DFT-r2SCAN gives the (11-3) surface of La2MgSnO6 (P21/c) a surface energy of 1.29 J/m2.